Computed values

An O atom (bonded to 3 Ga; 2.46 Å from the defect) at interstitial H (charge -1; as H on metal; nearest metals Ga at 1.6 Å, Ga at 1.8 Å, Ga at 3.3 Å, Ga at 3.3 Å and Ga at 3.4 Å) in amorphous Ga$_{2}$O$_{3}$ was studied in r²SCAN (remark: not checked against measurements; a learned potential made the glass; usually not the lowest form at this charge; without the cell's charged background, about 0.2 eV higher per unit of positive charge; with the core hole its sign may differ), where its initial-state O 1s binding energy relative to the average for oxygen in the defect-free film equals 0.20 eV and its initial-state O 1s core-level binding energy shift relative to the same atom in the defect-free structure equals -0.10 eV.
Within r²SCAN, an O atom (bonded to 3 Zn; 2.51 Å from the defect) at an O vacancy with one H 2.2 Å away (charge -1; as H on metal; the missing O was bonded to 1 Ga and 3 Zn; the metals nearest to the vacant site are Ga at 1.5 Å, Zn at 1.7 Å, Zn at 1.8 Å, Zn at 2.0 Å and Ga at 3.3 Å) in a-Ga-Zn-O (cation ratio Ga:Zn = 1:1) (remark: not checked against measurements; a learned potential made the glass; metals trap two of the electrons; without the cell's charged background, about 0.2 eV higher per unit of positive charge; with the core hole its sign may differ) is found to have an initial-state O 1s binding energy relative to the average for oxygen in the defect-free film of -0.80 eV and an initial-state O 1s core-level binding energy shift relative to the same atom in the defect-free structure of -0.39 eV.